Task: estimate the rev-vdW-DF2 on r²SCAN+rVV10 geometries result for the reaction Si-CH3 + H2 → Si-H + CH4 of one molecule with one Si-CH3 bond in hydrogenated amorphous silicon carbonitride (SiCN:H) with 39% H (modelled as Si36N22C28H54) (at one 1.87 Å bond picked as typical, with the attacked Si bonded to 1 H and 3 C, and the leaving C to 3 H and 1 Si at angles of 105°, 113° and 114° to the bond) (remark: not checked against measurements; the glass is a bond-switching model).
Answer: pre-reaction complex (PRC) formation energy from the free gas molecule and the empty glass host -0.15 eV